Computed values

crystal & space group & case & method & remark & result \\
\hline
BaMg$_{2}$S$_{3}$ & Immm & neutral point defect $\mathrm{V_{Mg}}$, supercell size: 30 atoms & PBEsol+SOC & doubtful: the moment doesn't fit the electron count, so bands are partly filled on this k-mesh & theoretical widest gap near the Fermi level 1.922 eV; theoretical gap between filled and empty levels 0.000 eV \\
IrIn$_{2}$ & Fm-3m & - & PBEsol & - & density of states within about 0.4 eV of the Fermi level 0.477 states/eV per atom; shear modulus (Hill average) 34.84 GPa; Young's modulus (Hill average) 95.33 GPa; elastic constant C11 165.3 GPa; elastic constant C12 98.28 GPa; elastic constant C44 35.76 GPa \\
Cu$_{7}$Al$_{3}$ & C2/m & - & PBEsol & - & density of states within about 0.2 eV of the Fermi level 0.266 states/eV per atom \\
KInTe$_{2}$ & I4/mcm & (100) surface plane, 4.3 Å thick layer & HISS+SOC & - & ionization energy 6.06 eV \\
Ti$_{4}$MoCo$_{3}$ & P4/mmm & (110) surface plane, 6.4 Å thick layer & r2SCAN+rVV10 & - & work function 4.39 eV \\
Ti$_{7}$GaN$_{2}$ & Fm-3m & - & LDA & doubtful: the average over energy may be far from the value at the Fermi level itself, and can even change the other way & density of states within about 0.4 eV of the Fermi level 0.908 states/eV per atom \\
CsMgAgS$_{2}$ & Cmme & neutral point defect $\mathrm{V_{Mg}}$, supercell size: 30 atoms & r2SCAN & doubtful: the moment doesn't fit the electron count, so bands are partly filled on this k-mesh & net spin moment of the cell 1.667 μB; largest spin moment on one atom 0.273 μB \\
KAuTe$_{2}$ & P4/mbm & (100) surface plane, 4.0 Å thick layer & revTPSS & - & theoretical band gap 1.12 eV \\
InAl5 & P4/mmm & neutral In-on-Al antisite (site 3 of 3), 54-atom cell, In-rich & PBEsol & - & defect formation energy 0.40 eV \\
Nb$_{8}$FeS$_{9}$ & R3m & two solute atoms near each other & r2SCAN & - & lattice constant a 9.892 Å; lattice constant c 19.80 Å; shortest distance between the two Fe atoms 3.238 Å \\
TiNiGe & P4/nmm & point defect $\mathrm{Ta_{Ti}}$, 1 out of 8 & PBEsol & - & density of states within about 0.4 eV of the Fermi level 0.584 states/eV per atom \\
Fe$_{2}$TlS$_{2}$ & I4/mmm & (100) surface plane, 7.3 Å thick layer & HSE06 & - & density of states within about 0.2 eV of the Fermi level 0.277 states/eV per atom \\
cadmium cyanamide & R-3m & point defect $\mathrm{Mo_{Cd}}$, 1 out of 8 & r2SCAN+D3(BJ) & doubtful: the moment doesn't fit the electron count, so bands are partly filled on this k-mesh & net spin moment of the cell 2.124 μB; largest spin moment on one atom 1.723 μB \\
wurtz-kesterite Li$_{2}$CoSnS$_{4}$ & - & point defect $\mathrm{Na_{Li}}$ (site 2 of 2), 1 out of 8 & PET-OMat-S (machine-learned potential) & - & substitution energy 0.45 eV \\
LaAlB$_{2}$O$_{6}$ & R-3 & - & PBEsol & - & elastic constant C13 108.1 GPa; elastic constant C33 174.4 GPa; elastic constant C44 45.21 GPa; Poisson's ratio (Hill average) 0.338 \\
Pt$_{2}$Pd$_{5}$Al & Pbam & neutral point defect $\mathrm{V_{Pt}}$, supercell size: 32 atoms & SCAN+rVV10 & - & density of states within about 0.4 eV of the Fermi level 0.964 states/eV per atom \\
ordered Hf$_{0.8}$Zr$_{0.2}$S$_{0.4}$Se$_{1.6}$ & P3m1 & point defect $\mathrm{Ta_{Hf}}$ (site 4 of 4), 1 out of 12 & r2SCAN+D3(BJ) & doubtful: the moment doesn't fit the electron count, so bands are partly filled on this k-mesh & theoretical widest gap near the Fermi level 0.217 eV; theoretical gap between filled and empty levels 0.000 eV \\
MgScZrIr & F-43m & - & PBEsol & - & theoretical gap between filled and empty levels 0.000 eV \\
ZrPt$_{2}$Se$_{5}$Te & Cm & isolated sheet, N = 2 layers & HSE06+D3 & - & theoretical smallest direct gap 1.258 eV \\
YIrSi3 & I4mm & Ge substituting for Si (5-fold site), 1 in 15 & LDA & - & density of states within about 0.4 eV of the Fermi level 0.297 states/eV per atom \\
In4HgTe3 & P2/c & neutral In vacancy (next to 1 Hg and 5 Te), 32-atom cell, from the pure elements & GAM & doubtful: it includes the strain energy of another functional's geometry & defect formation energy -0.42 eV \\
Mg$_{3}$Sc$_{4}$Rh & P4/mmm & (110) surface plane, 9.2 Å thick layer & PBEsol & doubtful & net moment 0.00 μB/atom \\
MoIr$_{6}$Rh & P-6m2 & neutral point defect $\mathrm{B_{i}}$, supercell size: 24 atoms & r2SCAN+D3(BJ)-ATM & - & density of states within about 0.4 eV of the Fermi level 0.929 states/eV per atom \\
SrTa$_{4}$O$_{11}$ & P6$_{3}$22 & point defect $\mathrm{Au_{Ta}}$ (site 1 of 2), 1 out of 8 & r2SCAN+rVV10 & - & substitution energy 12.40 eV \\